Computed values

According to r²SCAN+rVV10 on r²SCAN geometries, cleavage through a sheet of Zr on Al sites in the (111) plane of Al in Fm-3m (3.63 Zr per nm² or 1 per 4 primitive cells of the plane, neutral cell, cut between atomic planes 2.30 Å apart) (remark: the same calculation in r2SCAN missed its lab check) has a change in relaxed cleavage energy per zirconium atom (energy of segregation from the crystal to the cleaved surface, negative means embrittlement) of 0.22 eV and a change in relaxed work of separation ΔW_sep/W_sep,0 relative to the pure crystal of 5.9 %. At the DFT-r2SCAN level, cleavage through a sheet of Zr on Cu sites in the (111) plane of Cu in Fm-3m (4.52 Zr per nm² or 1 per 4 primitive cells of the plane, neutral cell, cut between atomic planes 2.06 Å apart) (remark: this method missed its lab check) shows a change in relaxed cleavage energy per zirconium atom (energy of segregation from the crystal to the cleaved surface, negative means embrittlement) of -0.92 eV and a change in relaxed work of separation ΔW_sep/W_sep,0 relative to the pure crystal of -21.3 %.